Computed values

Hf2Co2Cu (Immm) by DFT-r2SCAN => EFG tensor eigenvalue V$_{zz}$ for Hf -7.69 ×10²¹ V/m², asymmetry parameter of the electric field gradient at Hf 0.58, Hf NQCC (absolute value) 627 MHz, highest Hf NQR frequency 130 MHz, EFG tensor eigenvalue V$_{zz}$ for Co -0.21 ×10²¹ V/m², asymmetry parameter of the electric field gradient at Co 0.78
MgFeRh2 (P4/mmm) by DFT-r2SCAN => EFG tensor eigenvalue V$_{zz}$ for Rh -0.45 ×10²¹ V/m², asymmetry parameter of the electric field gradient at Rh 0.00
Hf4NiZn3 (P4/mmm) by DFT-r2SCAN => EFG tensor eigenvalue V$_{zz}$ for Ni -1.64 ×10²¹ V/m², asymmetry parameter of the electric field gradient at Ni 0.00, Ni NQCC (absolute value) 6.42 MHz, highest Ni NQR frequency 3.21 MHz
orthorhombic Sr-Zn-Al compound Sr$_4$Zn$_3$Al (Pmm2) by DFT-r2SCAN => EFG tensor eigenvalue V$_{zz}$ for Al 1.86 ×10²¹ V/m², asymmetry parameter of the electric field gradient at Al 0.92, Al NQCC (absolute value) 6.60 MHz, highest Al NQR frequency 1.77 MHz
rhombohedral CrTi$_3$Se$_6$ (chromium titanium selenide) (R$\bar{3}$) by DFT-r2SCAN => EFG tensor eigenvalue V$_{zz}$ for Cr -1.08 ×10²¹ V/m², asymmetry parameter of the electric field gradient at Cr 0.00, Cr NQCC (absolute value) 3.93 MHz, highest Cr NQR frequency 1.97 MHz, EFG tensor eigenvalue V$_{zz}$ for Se 5.77 ×10²¹ V/m², asymmetry parameter of the electric field gradient at Se 0.43
orthorhombic Ca-Pd-Ga compound Ca$_2$Pd$_3$Ga$_4$ (Cmce) by DFT-r2SCAN => EFG tensor eigenvalue V$_{zz}$ for Ca -1.85 ×10²¹ V/m², asymmetry parameter of the electric field gradient at Ca 0.30, Ca NQCC (absolute value) 1.82 MHz, highest Ca NQR frequency 0.387 MHz
trigonal YGdCBr$_2$ (P3m1) by r2SCAN+rVV10 => EFG tensor eigenvalue V$_{zz}$ for C 0.174 ×10²¹ V/m², asymmetry parameter of the electric field gradient at C 0.00
Rb2SnP2 (Ibam) by r2SCAN+rVV10 => EFG tensor eigenvalue V$_{zz}$ for P -8.19 ×10²¹ V/m², asymmetry parameter of the electric field gradient at P 0.69
ZnBeSe2 (P3m1) by DFT-r2SCAN => EFG tensor eigenvalue V$_{zz}$ for Zn -0.30 ×10²¹ V/m², asymmetry parameter of the electric field gradient at Zn 0.00, Zn NQCC (absolute value) 0.879 MHz, highest Zn NQR frequency 0.264 MHz, EFG tensor eigenvalue V$_{zz}$ for Be -0.055 ×10²¹ V/m², asymmetry parameter of the electric field gradient at Be 0.00
rutile platinum(IV) oxide (P4$_2$/mnm) by DFT-r2SCAN => EFG tensor eigenvalue V$_{zz}$ for O -20.9 ×10²¹ V/m², asymmetry parameter of the electric field gradient at O 0.08, O NQCC (absolute value) 12.9 MHz, highest O NQR frequency 3.88 MHz
monoclinic KPb$_2$PuBr$_8$ (potassium lead plutonium bromide) (P2/m) by r2SCAN+U => EFG tensor eigenvalue V$_{zz}$ for K 0.53 ×10²¹ V/m², asymmetry parameter of the electric field gradient at K 0.75, K NQCC (absolute value) 0.775 MHz, highest K NQR frequency 0.423 MHz, EFG tensor eigenvalue V$_{zz}$ for Pb -8.00 ×10²¹ V/m², asymmetry parameter of the electric field gradient at Pb 0.41
orthorhombic Fe-Rh-Pd compound FeRhPd$_2$ (Pmmn) by DFT-r2SCAN => EFG tensor eigenvalue V$_{zz}$ for Fe 1.01 ×10²¹ V/m², asymmetry parameter of the electric field gradient at Fe 0.31, EFG tensor eigenvalue V$_{zz}$ for Rh -3.29 ×10²¹ V/m², asymmetry parameter of the electric field gradient at Rh 0.46, EFG tensor eigenvalue V$_{zz}$ for Pd 1.48 ×10²¹ V/m², asymmetry parameter of the electric field gradient at Pd 0.07
monoclinic NaCSO$_3$Cl$_3$·H$_2$O (P2$_1$/c) by r2SCAN+rVV10 => EFG tensor eigenvalue V$_{zz}$ for S 1.53 ×10²¹ V/m², asymmetry parameter of the electric field gradient at S 0.67, S NQCC (absolute value) 2.56 MHz, highest S NQR frequency 1.37 MHz
Mo2RuB2 (Pnnm) by DFT-r2SCAN => EFG tensor eigenvalue V$_{zz}$ for Ru 6.47 ×10²¹ V/m², asymmetry parameter of the electric field gradient at Ru 0.42, Ru NQCC (absolute value) 71.9 MHz, highest Ru NQR frequency 20.9 MHz
rhombohedral Rb$_3$K$_2$CuAs$_2$ (rubidium potassium copper arsenide) (R$\bar{3}$m) by r2SCAN+rVV10 => EFG tensor eigenvalue V$_{zz}$ for K 0.90 ×10²¹ V/m², asymmetry parameter of the electric field gradient at K 0.00, K NQCC (absolute value) 1.32 MHz, highest K NQR frequency 0.659 MHz, EFG tensor eigenvalue V$_{zz}$ for Cu -9.82 ×10²¹ V/m², asymmetry parameter of the electric field gradient at Cu 0.00
monoclinic Zr-Fe compound Zr$_2$Fe (C2/m) by DFT-r2SCAN => EFG tensor eigenvalue V$_{zz}$ for Fe -3.85 ×10²¹ V/m², asymmetry parameter of the electric field gradient at Fe 0.70
tetragonal Nb$_2$Ac$_3$N$_5$S$_2$ (I4/mmm) by DFT-r2SCAN => EFG tensor eigenvalue V$_{zz}$ for Nb 13.8 ×10²¹ V/m², asymmetry parameter of the electric field gradient at Nb 0.00, Nb NQCC (absolute value) 107 MHz, highest Nb NQR frequency 17.8 MHz, EFG tensor eigenvalue V$_{zz}$ for S 2.84 ×10²¹ V/m², asymmetry parameter of the electric field gradient at S 0.00
monoclinic Ca-Ir-Ga-Sn compound Ca$_2$Ir$_2$GaSn$_3$ (Cm) by DFT-r2SCAN => EFG tensor eigenvalue V$_{zz}$ for Ga 9.49 ×10²¹ V/m², asymmetry parameter of the electric field gradient at Ga 0.12, Ga NQCC (absolute value) 39.2 MHz, highest Ga NQR frequency 19.7 MHz
rhombohedral Rb$_2$MgMnCl$_6$ (rubidium magnesium manganese chloride) (R$\bar{3}$m) by r2SCAN+U+rVV10 => EFG tensor eigenvalue V$_{zz}$ for Mg -0.053 ×10²¹ V/m², asymmetry parameter of the electric field gradient at Mg 0.04, Mg NQCC (absolute value) 0.253 MHz, highest Mg NQR frequency 0.076 MHz
α-potassium erbium double tungstate by DFT-r2SCAN => EFG tensor eigenvalue V$_{zz}$ for K 0.77 ×10²¹ V/m², asymmetry parameter of the electric field gradient at K 0.09, K NQCC (absolute value) 1.12 MHz, highest K NQR frequency 0.561 MHz, EFG tensor eigenvalue V$_{zz}$ for W 29.8 ×10²¹ V/m², asymmetry parameter of the electric field gradient at W 0.82
FrMgPO₄·6H₂O (F-43m, cubic) by DFT-r2SCAN => EFG tensor eigenvalue V$_{zz}$ for P 0.00 ×10²¹ V/m²
dhcp iron monohydride (P6$_3$/mmc) by DFT-r2SCAN => EFG tensor eigenvalue V$_{zz}$ for H 0.03 ×10²¹ V/m²
Ca2Ir3InGa4 (P-4m2) by DFT-r2SCAN => EFG tensor eigenvalue V$_{zz}$ for Ca 2.24 ×10²¹ V/m², asymmetry parameter of the electric field gradient at Ca 0.08, Ca NQCC (absolute value) 2.21 MHz, highest Ca NQR frequency 0.474 MHz, EFG tensor eigenvalue V$_{zz}$ for In 6.77 ×10²¹ V/m², asymmetry parameter of the electric field gradient at In 0.00
monoclinic In-Ga-Sn compound In$_2$Ga$_2$Sn (C2/m) by DFT-r2SCAN => EFG tensor eigenvalue V$_{zz}$ for Sn -7.54 ×10²¹ V/m², asymmetry parameter of the electric field gradient at Sn 0.33
monoclinic ZrNb$_5$C$_4$ (zirconium niobium carbide) (C2/m) by DFT-r2SCAN => EFG tensor eigenvalue V$_{zz}$ for Zr -0.71 ×10²¹ V/m², asymmetry parameter of the electric field gradient at Zr 0.93, Zr NQCC (absolute value) 3.03 MHz, highest Zr NQR frequency 0.811 MHz
triclinic Rb$_2$Al$_2$O$_9$P$_2$ (P$\bar{1}$) by DFT-r2SCAN => EFG tensor eigenvalue V$_{zz}$ for Rb 4.09 ×10²¹ V/m², asymmetry parameter of the electric field gradient at Rb 0.86, Rb NQCC (absolute value) 13.2 MHz, highest Rb NQR frequency 7.37 MHz, EFG tensor eigenvalue V$_{zz}$ for Al -2.43 ×10²¹ V/m², asymmetry parameter of the electric field gradient at Al 0.03
tetragonal NpI$_4$Cl (I4/m) by r2SCAN+rVV10 => EFG tensor eigenvalue V$_{zz}$ for I 19.2 ×10²¹ V/m², asymmetry parameter of the electric field gradient at I 0.14, I NQCC (absolute value) 319 MHz, highest I NQR frequency 95.2 MHz, EFG tensor eigenvalue V$_{zz}$ for Cl 8.12 ×10²¹ V/m², asymmetry parameter of the electric field gradient at Cl 0.35
cubic V$_6$AlGe (vanadium aluminum germanide) (Pm$\bar{3}$) by DFT-r2SCAN => EFG tensor eigenvalue V$_{zz}$ for V -2.66 ×10²¹ V/m², asymmetry parameter of the electric field gradient at V 0.97, V NQCC (absolute value) 3.34 MHz, highest V NQR frequency 0.644 MHz, EFG tensor eigenvalue V$_{zz}$ for Al 0.00 ×10²¹ V/m², EFG tensor eigenvalue V$_{zz}$ for Ge 0.00 ×10²¹ V/m²
BaPd2In3 (Cmcm) by DFT-r2SCAN => EFG tensor eigenvalue V$_{zz}$ for Ba -9.20 ×10²¹ V/m², asymmetry parameter of the electric field gradient at Ba 0.29, Ba NQCC (absolute value) 52.5 MHz, highest Ba NQR frequency 26.6 MHz, EFG tensor eigenvalue V$_{zz}$ for Pd -4.10 ×10²¹ V/m², asymmetry parameter of the electric field gradient at Pd 0.48
monoclinic Cs$_2$YGaCl$_6$ (cesium yttrium gallium chloride) (P2$_1$/c) by r2SCAN+rVV10 => EFG tensor eigenvalue V$_{zz}$ for Cs 2.94 ×10²¹ V/m², asymmetry parameter of the electric field gradient at Cs 0.57, Cs NQCC (absolute value) 0.244 MHz, highest Cs NQR frequency 0.051 MHz, EFG tensor eigenvalue V$_{zz}$ for Y 0.33 ×10²¹ V/m², asymmetry parameter of the electric field gradient at Y 0.85
Sc2Ni3Ru (P63/mmc) by DFT-r2SCAN => EFG tensor eigenvalue V$_{zz}$ for Sc 0.85 ×10²¹ V/m², asymmetry parameter of the electric field gradient at Sc 0.00, Sc NQCC (absolute value) 4.50 MHz, highest Sc NQR frequency 0.964 MHz, EFG tensor eigenvalue V$_{zz}$ for Ni -1.90 ×10²¹ V/m², asymmetry parameter of the electric field gradient at Ni 0.01
Y3AgZn3 (C2/m) by DFT-r2SCAN => EFG tensor eigenvalue V$_{zz}$ for Ag -7.86 ×10²¹ V/m², asymmetry parameter of the electric field gradient at Ag 0.53